Simulation summary

At the r2SCAN+U level, NaV₂O₄ (#15) shows a lowest optical vibration of 89 cm⁻¹.